compound; symmetry; case; theory; atomic volume [A^3/atom]
cesium sodium bromide (Cs₂NaBr₃); P3̄m1; -; PET-MAD-S 1.6 (machine-learned potential); 39.7
SnGeSb₂Te₅; Cm; -1% biaxial strain in the (010) plane; PET-OMat-S (machine-learned potential); 32.9